Calculated properties

| Crystal | Space group | Case | Functional | Remark | Result |
|---|---|---|---|---|---|
| amorphous oxide of Ga and Zn in the atomic ratio 1:2 | - | Zn atom (bonded to 4 O; 3.92 Å from the defect) at interstitial H (charge +1; as a hydroxyl; nearest metals Ga at 2.4 Å, Zn at 2.5 Å, Zn at 2.6 Å, Ga at 2.8 Å and Zn at 3.1 Å) | HSE06 on r2SCAN geometries | such values missed their lab check; a learned potential made the glass | ⁶⁷Zn quadrupole coupling constant (C_Q) 19.8 MHz |
| Ru(0001)-(2×2) with 0.25 ML of O in hcp sites | - | N atom (in C2H6N; bonded to 2 C, and to 2 Ru of the surface) of the adsorbed product of the step SiMe3(NMe2) → SiMe3* + NMe2*, areal coverage of 0.99 per square nanometer | r2SCAN ΔSCF on r2SCAN+rVV10 geometries | not checked against measurements; the product may have lower forms | shift in nitrogen 1s binding energy, after adding the work function of the surface without adsorbate, from that of N bonded to 2 C and one Si in N,N-dimethyltrimethylsilylamine vapour -0.14 eV; initial-state N 1s CLS (ref.: N bonded to 2 C and Si in gas-phase DMATMS, work function Φ of the adsorbate-free surface added) 3.19 eV; final-state contribution to the N 1s core-level shift relative to N bonded to 2 C and Si in gas-phase SiMe3(NMe2) (work function of the adsorbate-free surface added) -3.33 eV |
| gas-phase dissociation Sc(SiH3)Cl2⁺ (rearranged) → ScCl2⁺ + SiH3 | - | - | ωB97M-V//ωB97X-D3(BJ) | not checked against measurements; unsure, as CCSD(T) disagrees | ΔE_diss(0 K) 1.72 eV |
| gas-phase reaction SiH3I → SiH2I + H | - | - | CCSD(T)//PBE0-D3(BJ) | not checked against measurements | molar enthalpy of reaction at 298 K 375.5 kJ mol⁻¹ |
| a-InGaZnO4 (low density, 4.75 g/cc) | - | O atom (of a hydroxyl; neighbours Zn at 1.90 Å (which has 4 O), In at 2.42 Å (5 O); H at 0.965 Å; 0.97 Å from the defect) at interstitial H (charge -1; as a hydroxyl; nearest metals Zn at 2.5 Å, In at 2.9 Å, Ga at 3.3 Å, Ga at 3.4 Å and Zn at 3.6 Å) | LAK ΔSCF on r2SCAN geometries | a learned potential made the glass; it may ionize in a larger cell; metals trap two of the electrons, and in HSE06 such forms are almost never as stable as charge +1; without the cell's charged background, about 0.2 eV higher per unit of positive charge | ΔEB(O 1s) with respect to the pristine-film O average 0.45 eV |
| clean InP(110) surface | - | etch step NF3(g) → F (on 1 In) + NF2 (on 1 P) (NF3 breaking its N-F bond), surface unit cell of 1.47 nm² | r2SCAN+rVV10 | - | r(F-N) at the TS, bond broken 1.59 Å; minimum possible magnitude of the TS imaginary frequency 231 cm⁻¹ |
| H2* on H-precovered Mo(321), 13.5 H nm⁻² | - | 1.11 nm² surface supercell | r2SCAN+rVV10//rev-vdW-DF2 | the same calculation in rev-vdW-DF2 missed its lab check on clean surfaces; it may split as it lands | adsorption energy relative to that on the clean surface (positive = destabilized) 0.26 eV |
| non-crystalline In–Ga–Zn oxide with [In]:[Ga]:[Zn] = 2:1:3 | - | O atom (bonded to 2 In, 1 Ga and 1 Zn at 1.93 to 2.27 Å), pristine structure from quench run 1 | r2SCAN | such values missed their lab check; a learned potential made the glass | ¹⁷O NMR quadrupolar coupling parameter C_Q -2.44 MHz; quadrupole asymmetry parameter η 0.30 |
| a 4-atom Pt cluster on Si(111), with one CH3 on each top Si atom | - | lowest form found, unreacted with the surface | rev-vdW-DF2 | the same calculation in r2SCAN+rVV10 missed its lab check; rests on an intact structure that is metastable against reacting with the surface; the program warned about an electronic state | energy released per atom on forming the adsorbed cluster from free gas-phase atoms (positive if exothermic) 3.19 eV |
| amorphous HfO2 surface at a coverage of 6.7 OH per nm² | - | surface Hf atom (bonded to 6 O, and to O of the adsorbate; 3.1 Å below the adsorbate-free surface's top heavy atom; one of 2 alike) beside adsorbed atomic O, areal coverage of 0.84 per square nanometer | PBEsol ΔSCF on r2SCAN+rVV10 geometries | its lab check passed, but had no case like this; one small patch, and a learned potential made the glass; a bond of the surface opens; less sure for a transition metal in a compound | hafnium 4f7/2 core-electron binding energy shift (ΔCEBE) from the same level in the substrate 0.20 eV |
| aqueous [Ru(C3H2O4)(H2O)4]⁺/[Ru(C3H2O4)(H2O)4] redox couple | - | ligand, in any protonation state: malonate | PBE0-D3(BJ)/SMD//B3LYP-D4 with 12 explicit outer waters | the method's mean absolute error on like measurements is 0.19 V | E⁰ vs. standard hydrogen electrode -0.14 V |
| gaseous SiMe2(CF3)⁻ | - | singlet, anion of: dimethyl(trifluoromethyl)silicon | ωB97X-D3(BJ) | - | shortest center-to-ligand Si-C distance 1.940 Å; longest Si–C distance from the central atom to a ligand 1.991 Å; narrowest C–Si–C angle 95 °; largest angle subtended at Si by two C atoms 99 ° |
| C11b WSi2(110)/C11b WSi2(110) interface containing 7.1 × 10¹⁴ Cl atoms/cm² | - | stacking from bottom to top, close-packed rows parallel | r2SCAN + Landauer transport | this method missed its lab check on sharp joins of pure metals; an idealized interface; sensitive to the cell, as the crystal has few channels | resistance-area product 12.3 fΩ m²; mean probability of electron backscattering at the interface 61.9 %; Landauer conductance per unit area 0.05018 ×10¹⁵ S/m² |
| calcium fluoride | Fm-3m, No. 225 | cubic fluorite phase, [100] tensile loading, zero lateral and shear stresses | r2SCAN | past the first instability in r2SCAN | strain energy at 42.5% tensile strain 835.2 meV per atom; strain energy at 45% tensile strain 918.5 meV per atom; strain energy at 47.5% tensile strain 1003.6 meV per atom; strain energy at 50% tensile strain 1090.0 meV per atom; strain energy at 52.5% tensile strain 1177.6 meV per atom; strain energy at 55% tensile strain 1265.9 meV per atom |
| isolated neutral Y–Cd atom pair | - | lowest-energy spin-unrestricted solution found | scalar-relativistic r2SCAN | - | ⟨S²⟩ at 0.7 Å 3.77; ⟨S²⟩ at 0.8 Å 3.78; ⟨S²⟩ at 0.9 Å 3.78; ⟨S²⟩ at 1 Å 3.78; ⟨S²⟩ at 1.1 Å 3.77; ⟨S²⟩ at 1.2 Å 3.77 |
| N_O defect in a-In-Ga-Zn-O with a cation ratio of In:Ga:Zn = 3:2:1 | - | EF = E_CBM, chemical potentials from ½N2 and ½O2, O site with bonds of 1.87 Å to Ga, 2.04 and 2.09 Å to Zn and 2.10 Å to In before substitution | HISS | a learned potential made the glass; not checked against measurements, and a related check on crystals missed; one site in one model; includes a lasting rearrangement of the glass | E_form, charge state +1 6.92 eV |